- LiAlGe6(1-32) (P-1): r2SCAN+rVV10 surface energy 1.1 J/m²
- CdMnO3(010) (Pnma): r2SCAN+U (remark: may be polar) surface energy 1.3 J/m²